SiO2 (space group P6222)
functional: PBE+D3(BJ)
remark: doubtful: it includes the strain energy of another functional's geometry
ΔE relative to C2/c: 6.65 meV/atom